Computed values

Calculations on tetragonal TaAl2 [P4/nmm, tetragonal] with r2SCAN+SOC yield a DOS within ~0.2 eV of EF of 0.731 states/eV per atom.